crystal; symmetry; method; formation energy from the elements [eV/atom]
tetragonal ordered Ba0.5Sr0.5O; #123; DFT (r2SCAN); -2.84
trigonal Ra2CaF6; #147; r2SCAN+rVV10; -4.15
hexagonal Rh6AgGe3Sb; #187; DFT (r2SCAN); -0.42
LuRu; Pm-3m; DFT (PBE); -0.37
orthorhombic CaCoGe; #62; DFT (r2SCAN); -0.34
tetragonal DyCu2Si2; #139; DFT (LDA); -0.67
cubic Ca2MgH6; #225; DFT (r2SCAN); -0.41
hexagonal YPd2Ga3; #191; DFT (r2SCAN); -0.79
monoclinic Pt4TlAs4P2; #9; DFT (r2SCAN); -0.55
trigonal HgTa2O6; #162; r2SCAN+rVV10; -2.50
Be4P6N12Se; I-43m; DFT (r2SCAN); -0.88
rhombohedral TlBi2CuSe4; #160; r2SCAN+rVV10; -0.39
rhombohedral WRe2Os2; #166; DFT (r2SCAN); 0.04
trigonal K2Na3La3O7; #156; DFT (r2SCAN); -2.49
orthorhombic Cs2CuI3; #63; r2SCAN+rVV10; -1.24
trigonal Cs2Mg2(SO4)3; #143; DFT (r2SCAN); -2.06